TmCoC2 (Amm2) was studied in r2SCAN, where its unscreened Drude plasma energy equals 2.41 eV, its minimum unscreened plasma energy over polarizations equals 2.05 eV, its lowest plasmon energy ħω_pl equals 18.08 eV, its solar absorptance of an opaque sample equals 56 %, its VLT (10 nm film) equals 38 % and its spectral width of the hyperbolic regime equals 0.57 eV.

Within r2SCAN, W5N6 (P63/mcm) is found to have an unscreened Drude plasma energy of 1.74 eV, a lowest plasmon energy ħω_pl of 17.40 eV, a solar absorptance of an opaque sample of 53 %, a VLT (10 nm film) of 24 %, a spectral width of the hyperbolic regime of 0.00 eV and an average interband ε₂ between 800 and 2500 nm of 16.

IrPtS₄ (C2/m, no. 12) was studied in r²SCAN+rVV10, where its unscreened Drude plasma energy equals 3.53 eV, its minimum unscreened plasma energy over polarizations equals 2.64 eV, its lowest plasmon energy ħω_pl equals 22.61 eV, its solar absorptance of an opaque sample equals 57 %, its VLT (10 nm film) equals 35 % and its spectral width of the hyperbolic regime equals 0.00 eV.

AgPtMg₄ (C2/m, no. 12) was studied in r2SCAN, where its unscreened Drude plasma energy equals 6.57 eV, its minimum unscreened plasma energy over polarizations equals 5.96 eV, its lowest plasmon energy ħω_pl equals 10.96 eV, its quasi-static Q_LSPR (−ε1/ε2) at 633 nm equals 0.70, its solar absorptance of an opaque sample equals 26 % and its VLT (10 nm film) equals 25 %.

Pd4Zn3In (R-3m) was studied in r2SCAN, where its unscreened Drude plasma energy equals 7.16 eV, its minimum unscreened plasma energy over polarizations equals 7.06 eV, its lowest plasmon energy ħω_pl equals 11.68 eV, its quasi-static Q_LSPR (−ε1/ε2) at 633 nm equals 1.4, its solar absorptance of an opaque sample equals 27 % and its VLT (10 nm film) equals 50 %.

SrCu2Zn (R-3m) was studied in r2SCAN, where its unscreened Drude plasma energy equals 6.14 eV, its minimum unscreened plasma energy over polarizations equals 3.50 eV, its lowest plasmon energy ħω_pl equals 8.15 eV, its quasi-static Q_LSPR (−ε1/ε2) at 633 nm equals 2.0, its solar absorptance of an opaque sample equals 27 % and its VLT (10 nm film) equals 56 %.

Within r2SCAN, RhGeSb (P2₁/c, no. 14) is found to have an unscreened Drude plasma energy of 3.83 eV, a minimum unscreened plasma energy over polarizations of 3.09 eV, a lowest plasmon energy ħω_pl of 17.25 eV, a solar absorptance of an opaque sample of 45 %, a VLT (10 nm film) of 25 % and a spectral width of the hyperbolic regime of 0.00 eV.

Within r2SCAN, AuScY (Pnma, no. 62) is found to have an unscreened Drude plasma energy of 2.13 eV, a minimum unscreened plasma energy over polarizations of 1.76 eV, a lowest plasmon energy ħω_pl of 12.35 eV, a quasi-static Q_LSPR (−ε1/ε2) at 633 nm of 0.11, a solar absorptance of an opaque sample of 49 % and a VLT (10 nm film) of 34 %.

Within r2SCAN, Sr2Rh2Ga (Immm) is found to have an unscreened Drude plasma energy of 4.35 eV, a minimum unscreened plasma energy over polarizations of 2.94 eV, a lowest plasmon energy ħω_pl of 6.76 eV, a solar absorptance of an opaque sample of 47 %, a VLT (10 nm film) of 36 % and a spectral width of the hyperbolic regime of 0.25 eV.

In₂Ni₃Mg₂ (R3m, no. 160) was studied in r2SCAN, where its unscreened Drude plasma energy equals 4.83 eV, its minimum unscreened plasma energy over polarizations equals 3.86 eV, its lowest plasmon energy ħω_pl equals 13.29 eV, its quasi-static Q_LSPR (−ε1/ε2) at 633 nm equals 0.69, its solar absorptance of an opaque sample equals 38 % and its VLT (10 nm film) equals 42 %.

Within r2SCAN, HfScAs₂ (R-3m, no. 166) is found to have an unscreened Drude plasma energy of 5.11 eV, a minimum unscreened plasma energy over polarizations of 4.88 eV, a lowest plasmon energy ħω_pl of 18.70 eV, a solar absorptance of an opaque sample of 53 %, a VLT (10 nm film) of 40 % and a spectral width of the hyperbolic regime of 0.00 eV.

ZrOs (Pm-3m) was studied in r2SCAN, where its unscreened Drude plasma energy equals 4.82 eV, its lowest plasmon energy ħω_pl equals 14.00 eV, its solar absorptance of an opaque sample equals 47 %, its VLT (10 nm film) equals 14 % and its average interband ε₂ between 800 and 2500 nm equals 13.

Ir₂NbMg (I4/mmm, no. 139) was studied in r2SCAN, where its unscreened Drude plasma energy equals 4.82 eV, its minimum unscreened plasma energy over polarizations equals 1.84 eV, its lowest plasmon energy ħω_pl equals 13.88 eV, its solar absorptance of an opaque sample equals 42 %, its VLT (10 nm film) equals 14 % and its spectral width of the hyperbolic regime equals 0.85 eV.

Within r2SCAN, IrPdAl2 (P4/mmm) is found to have an unscreened Drude plasma energy of 6.19 eV, a minimum unscreened plasma energy over polarizations of 5.46 eV, a lowest plasmon energy ħω_pl of 20.42 eV, a quasi-static Q_LSPR (−ε1/ε2) at 633 nm of 0.09, a solar absorptance of an opaque sample of 42 % and a VLT (10 nm film) of 39 %.

Within r2SCAN, In₃Zn₈Ba₃ (Immm, no. 71) is found to have an unscreened Drude plasma energy of 3.58 eV, a minimum unscreened plasma energy over polarizations of 3.13 eV, a lowest plasmon energy ħω_pl of 10.63 eV, a quasi-static Q_LSPR (−ε1/ε2) at 633 nm of 0.59, a solar absorptance of an opaque sample of 31 % and a VLT (10 nm film) of 22 %.

CrMoTa₆ (I4/mmm, no. 139) was studied in r2SCAN, where its unscreened Drude plasma energy equals 6.28 eV, its minimum unscreened plasma energy over polarizations equals 5.22 eV, its lowest plasmon energy ħω_pl equals 22.24 eV, its quasi-static Q_LSPR (−ε1/ε2) at 633 nm equals 0.03, its solar absorptance of an opaque sample equals 37 % and its VLT (10 nm film) equals 25 %.